Simulation summary

At the r2SCAN level, an In atom (bonded to 5 O; 3.64 Å from the defect) at interstitial H (charge -1; as H on metal; nearest metals Ga at 1.8 Å, In at 1.8 Å, Zn at 2.9 Å, In at 3.0 Å and In at 3.3 Å) in amorphous 3:1:2 indium-gallium-zinc oxide (remark: such values missed their lab check, which had only other elements; a learned potential made the glass; usually not the lowest form at this charge) shows a QCC C_Q for In-115 of 292 MHz and a quadrupolar asymmetry parameter η_Q of 0.10.

According to transition-state theory on HSE06-D3(BJ)//r²SCAN+rVV10, the reaction C4H9O2* + H2O → C4H10O2 + OH* at a full inhibitor layer of butanal (bound by butanal + H* → C4H9O*; 3.0 per nm²) on hydroxylated monoclinic ZrO2(-111), with 4.5 bridging OH per nm² (1.33 nm² cell, gas at 10 Pa) (remark: r2SCAN+rVV10 missed its lab check on layers' densities and losses; a higher saddle may lie on the way) has an Arrhenius parameter E_a for the rate constant from the adsorbed state at 250 °C of 1.25 eV, a log k (base 10, k in s⁻¹) for the surface reaction from the adsorbed state at 250 °C of 0.4, a log10 of the backward rate constant (s⁻¹) at 250 °C of 10.4 and a log10 of the probability of reaction per gas-surface collision at 250 °C of -11.2.

According to ωB97X-D3(BJ), gaseous CrBr2⁻ (sextet, anion of: chromium dibromide) has a harmonic normal-mode frequency no. 1 of 4 counted from the lowest of 65 cm^-1, a harmonic normal-mode frequency no. 2 of 4 counted from the lowest of 65 cm^-1, a harmonic normal-mode frequency no. 3 of 4 counted from the lowest of 162 cm^-1 and a harmonic normal-mode frequency no. 4 of 4 counted from the lowest of 306 cm^-1.

At the LAK on r²SCAN geometries level, an O atom (neighbours Ga at 1.84 Å (which has 4 O), Ga at 1.85 Å (4 O), Ga at 2.09 Å (4 O); 2.84 Å from the defect) at an O vacancy holding one H (charge 0; as H on metal; the missing O was bonded to 3 Ga; nearest metals Ga at 1.8 Å, Ga at 1.8 Å, Ga at 2.5 Å, Ga at 3.1 Å and Ga at 3.4 Å) in a-Ga2O3 (remark: not checked against measurements; a learned potential made the glass; this form is never the stable one in HSE06) shows a ¹⁷O Fermi contact term of -94.0 MHz, a ¹⁷O hyperfine coupling A_xx (smallest-magnitude principal value) of -84.0 MHz, an intermediate-magnitude ¹⁷O A-tensor principal component of -84.0 MHz and a ¹⁷O HFC tensor principal value of greatest magnitude of -115 MHz.

According to r²SCAN+rVV10, Mo(CO)6/α-cristobalite SiO2(101) with 4.9 Si–CH3 nm⁻² (coverage 0.61 × 10¹⁴ cm⁻², molecular state) has a net charge of the adsorbed species by Bader partitioning of -0.02 e and a vacuum-level change caused by the adsorbate of 0.09 eV.

At the transition-state theory on rev-vdW-DF2 level, a single Ti adatom on bare θ-TaN(0001), ending in Ta (remark: the same calculation in r2SCAN+rVV10 missed its lab check on barriers; the search for paths was incomplete) shows a Γ_hop per path in the easiest direction at 25 °C of 1.5e+09 s⁻¹, a Γ_hop per path in the easiest direction at 100 °C of 6.5e+09 s⁻¹, a Γ_hop per path in the easiest direction at 250 °C of 3.6e+10 s⁻¹ and a Γ_hop per path in the easiest direction at 400 °C of 9.3e+10 s⁻¹.

According to optB88-vdW//r²SCAN+rVV10, the reaction O-H* + HfCp2Me2 → O-Hf(C5H5)2Me* + CH4 (HfCp2Me2 = bis(cyclopentadienyl)dimethylhafnium) on TiN(111) with θ(O) = 1 at the next N sites and θ(H) = 1/3 on top of the O (0.93 nm² periodic slab model) (remark: r2SCAN+rVV10 missed its lab check on barriers; a higher saddle may lie on the way) has an activation energy E_a referenced to the adsorbed state of 0.80 eV and a transition-state energy relative to the separated reactants of -0.29 eV.

At the ωB97X-D3(BJ) level, the protonolysis reaction SiH2Cl2(g) + CH3OH(g) → SiH2ClOCH3(g) + HCl(g) shows a newly formed Si–O bond distance in product 1 of 1.63 Å, a Mayer bond order (MBO) of the newly formed Si–O bond in the first product of 1.20, a Hirshfeld atomic charge of silicon in product 1 of 0.41 e, a length of the newly formed H–Cl bond in the second product of 1.28 Å and a Mayer bond order of the new H-Cl bond in the second product of 0.99.